First-principles data

According to r2SCAN+rVV10, an unsupported 5-cation-layer ZrO2 (-111) slab cleaved from the monoclinic P21/c phase (with 4 NH in place of 4 O per face in a 44 Å² surface unit cell) (remark: not checked against measurements) has a mean bond length in cation layer 1 (counted from the surface, mean of both faces) of 2.170 Å, a mean bond length in cation layer 2 (counted from the surface, mean of both faces) of 2.146 Å and a mean bond length in cation layer 3 (counted from the surface, mean of both faces) of 2.141 Å. According to r2SCAN+rVV10, a free-standing (110) film of 8 cation layers cut from polar orthorhombic (Pca21) HfO2 (polar axis c, at -3% biaxial strain, bare) (remark: not checked against measurements; it may have no barrier to the lower form; only metastable) has a mean bond length in cation layer 1 (counted from the surface, mean of both faces) of 2.046 Å, a mean bond length in cation layer 2 (counted from the surface, mean of both faces) of 2.101 Å, a mean bond length in cation layer 3 (counted from the surface, mean of both faces) of 2.105 Å and a mean bond length in cation layer 4 (counted from the surface, mean of both faces) of 2.107 Å. According to r2SCAN+rVV10, an isolated slab with 6 metal-atom layers built from bulk ferroelectric Pca21 Hf0.5Zr0.5O2 in the (001) orientation (polar axis c, Hf and Zr in alternate planes, with 1 × (O added as a peroxide) on each face per 26 Å² cell, faces named by its polarization as cut) (remark: not checked against measurements; the film left that phase as it relaxed, and what it became depends on the search) has a mean bond length in cation layer 1 (counted from the polarization's positive face) of 2.111 Å, a mean bond length in cation layer 2 (counted from the polarization's positive face) of 2.126 Å, a mean bond length in cation layer 3 (counted from the polarization's positive face) of 2.127 Å, a mean bond length in cation layer 4 (counted from the polarization's positive face) of 2.127 Å, a mean bond length in cation layer 5 (counted from the polarization's positive face) of 2.126 Å and a mean bond length in cation layer 6 (counted from the polarization's positive face) of 2.111 Å.